crystal  system  theory  remark  log10 of the relative uptake rate on W(110) versus Si3N4 at 150 °C  log10 of the relative uptake rate on W(110) versus Si3N4 at 250 °C  log10 of the relative uptake rate on W(110) versus Si3N4 at 350 °C
bare W(110) versus amorphous Si3N4 with 4.3 NH2 and 4.3 NH per nm²  initial uptake of HfI4 after the inhibitor bis(dimethylamino)dimethylsilane (100 Pa; a layer with a one-molecule gap in each cell wherever it stays), precursor at 10 Pa  transition-state theory on r2SCAN+rVV10 (no better than guessing on published processes)  this method missed its lab check on sticking probabilities; first steps on ideal surfaces, not a film's selectivity; one patch of a glass that a learned potential made; the slab has a lower form; this approach missed its lab check on selectivity; uptake on Si3N4 may be too high; uptake on W(110) may be too high  0.0  0.0  0.0